Calculated properties

formula  symmetry  system  theory  remark  result
wurtzite BP  P63mc  Be_B defect, defect formation energy minimized over growth conditions  r2SCAN with HSE06 band edges  -  formation energy in the 0 charge state with the Fermi level at the valence band maximum 1.43 eV; formation energy in the -1 charge state with the Fermi level at the valence band maximum 1.50 eV
HgMg3Se4  Pmn21  Li_Mg defect, at (0.25, 0.33, 0.5) on the 4b Wyckoff position  r2SCAN+rVV10 with HSE06 band edges  further charges may be stable  acceptor level (0/−) above E_v 0.59 eV; acceptor level (0/−) below E_c 1.98 eV
diamond cubic Si  Fd-3m  Zn on Si's site next to interstitial Cu  DFT-HSE06  -  magnetic moment (q = 0) 1 μB; magnetic moment (q = -1) 0 μB
(011) YPSe3S surface  P-1  outermost layer Se, subsurface S  r2SCAN+rVV10  -  energy of occupied surface states above the valence band maximum 0.17 eV; average surface stress (f_xx + f_yy)/2 (positive in tension) -0.7 N/m
Cd2BiAg3O6  C2/m  -  DFT-r2SCAN  -  ΔE_f -0.8 eV per atom
TixSc1−xB2 (x = 0.25)  P6/mmm  statistically disordered mixed crystal  DFT-r2SCAN  -  volume per atom 10 Å³ per atom
Be2PN3  Cmc21  N vacancy, site 8b at 0.16 0.17 0.38  DD-RSH-CAM  further charges may be stable  triple donor level (3+/2+) above E_v 1.13 eV; triple donor level (3+/2+) below E_c 6.19 eV; double donor level (2+/+) above E_v 1.40 eV; double donor level (2+/+) below E_c 5.92 eV; transition level (+/−) above E_v 5.26 eV; transition level (+/−) below E_c 2.06 eV
BiLaOS2  P4/nmm  V_O defect, defect formation energy minimized over growth conditions  r2SCAN+rVV10 with HSE06 band edges  further charges may be stable; The perfect crystal gains by a distortion that a defect or a carrier set off in another calculation, so it is probably unstable at 0 K, and these numbers are for the undistorted form  formation energy with the Fermi level at midgap -0.88 eV
(001) Al3Ni2Mn surface  P4/mmm  outermost layer Ni, subsurface Al and Ni  DFT-r2SCAN  -  E_vac − E_F 4.6 eV
Ba3Sr3Sb2N2  P63/mmc  La on Ba's site  r2SCAN+rVV10 with HSE06 band edges  -  donor level (+/0) above E_v 1.34 eV; donor level (+/0) below E_c 0.01 eV
VxMg1−xB2 (x = 0.25)  P6/mmm  statistically disordered mixed crystal  DFT-r2SCAN  -  volume per atom 9 Å³ per atom
(001) PdBa2P3 surface  P21/c  outermost layer Ba, subsurface 2 P  r2SCAN+rVV10  -  out-of-plane displacement of outer barium atoms (positive away from the slab centre) -0.13 angstrom
(100) Ca15Sr surface  P4/mmm  outermost layer 8 Ca, subsurface SrCa7  DFT-r2SCAN  -  E_vac − E_F 2.8 eV
(10-11) Ca3SeS2 surface  P-3m1  outermost layer a half layer of Ca, subsurface S, Ca and Se, from the bulk band edges  DFT-r2SCAN  -  EA 2.0 eV
Zn2Sn2As3P  C2  As vacancy, site 2a at 0 0.77 0, in the growth that favours it most  r2SCAN+rVV10 with HSE06 band edges  further charges may be stable  formation energy with the Fermi level at midgap 1.48 eV
C10H14CdN4O4  P-1  (001) surface, ending in H over H and H, from the bulk band edges  DFT-HSE06  -  EA 0.6 eV
antiperovskite SnSr3O  -  F_O defect  r2SCAN+rVV10 with HSE06 band edges  -  donor level (+/0) above E_v 0.16 eV; donor level (+/0) below E_c 0.00 eV
alpha-Al2O3  R-3c  La on Al's site next to interstitial Cu  PBE0  La_Al–Cu_i(+4) may not be converged  binding energy of the complex (energy cost of separating the pair) for La_Al[+] + Cu_i[3+] ⇌ (La_Al-Cu_i)[4+] -0.37 eV
hexagonal La2O3  -  N_O-Zr_La complex  DFT-HSE06  shallow levels aren't counted  lowest stable net charge -2 e
(100) CuCa2 surface  Pnma  outermost layer Cu, subsurface 2 Ca  r2SCAN+rVV10  -  average surface stress (f_xx + f_yy)/2 (positive in tension) 0.2 N/m
ZrHfO4  P-4m2  Hf_i defect  r2SCAN with HSE06 band edges  further charges may be stable  number of unpaired spins in charge state +4 0.00; number of unpaired spins in charge state +2 0.00; number of unpaired spins in charge state +1 1; number of unpaired spins in charge state 0 0.00
(110) VMg2BiO6 surface  Cmcm  outermost layer MgO, subsurface 2 O  DFT-r2SCAN  -  out-of-plane displacement of outer magnesium atoms (positive away from the slab centre) -0.21 angstrom; out-of-plane displacement of outer oxygen atoms (positive away from the slab centre) 0.05 angstrom
(110) FeTi5Sb2 surface  I4/mcm  outermost layer 2 Ti, subsurface Sb  DFT-r2SCAN  -  E_vac − E_F 3.6 eV
(101) AlMgCa6 surface  I4/mmm  outermost layer Ca, subsurface Al and, on the other side, outermost layer Ca, subsurface Ca and Mg  DFT-r2SCAN  -  mean surface energy γ 0.63 J/m^2; mean tensile surface stress τ (in-plane average) 0.5 N/m